Crystal & Symmetry & Case & Theory & Remark & Theoretical band gap [eV] \\
\hline
orthorhombic MgZn2Se2Te(100) surface & Imm2, orthorhombic & thickness t = 6.2 Å & DFT (r2SCAN) & - & 2.59 \\
LiCrSe2 & - & slab model of the (11-20) surface, approx. thickness: 7 Å, orientation: {110} (parent cubic basis), substitution: K for outermost Li & DFT (r2SCAN) & - & 0.00 \\
tetragonal CaPtAl(100) surface & P4/nmm, tetragonal & thickness t = 8.4 Å & DFT (PBEsol) & - & 0.00 \\
monoclinic HfTiPt2Se8 & C2, monoclinic & 2D sheet, 2L & HISS & doubtful: the k-points may have missed a band edge, or a crossing of bands & 1.51 \\